Simulation summary

With transition-state theory on RPBE//r2SCAN+rVV10, we obtain for the reaction O-H* + WF6 → O-WF5* + HF (first ligand exchange) on α-cristobalite SiO2(101) with 2.4 OSiMe3 and 2.4 OH per nm² (1.63 nm² cell) (remark: r2SCAN+rVV10 missed its lab check on barriers) a log_10 r for barrier crossing from the gas phase (r in s⁻¹ per unoccupied site, p = 1 Torr, T = 100 °C) of -30.6, a log_10 r for barrier crossing from the gas phase (r in s⁻¹ per unoccupied site, p = 1 Torr, T = 200 °C) of -24.1, a log_10 r for barrier crossing from the gas phase (r in s⁻¹ per unoccupied site, p = 1 Torr, T = 300 °C) of -19.8 and a log_10 r for barrier crossing from the gas phase (r in s⁻¹ per unoccupied site, p = 1 Torr, T = 400 °C) of -16.8.